Q: What does rev-vdW-DF2//r2SCAN+rVV10 give for the reaction [C2H3O2]* + Hf(NMe2)4 → NMe2* + [C2H3O2]Hf(NMe2)3 (Hf(NMe2)4 = tetrakis(dimethylamido)hafnium) at a full inhibitor layer of acetic acid (bound by AcOH + OH* → C2H3O2* + H2O; 0.7 per nm²) on amorphous SiO$_2$ with a methylated surface, used as a model of SiOCH, having 2.8 Si-CH$_3$ and 1.4 OH per square nanometer (1.45 nm² cell) (remark: not checked against measurements; a higher saddle may lie on the way; an unconfirmed saddle; one patch of a glass that a learned potential made; the slab may have a lower form)?
A: The TS energy relative to separated reactants is 0.45 eV and the activation energy E$_a$ referenced to the adsorbed state is 1.17 eV.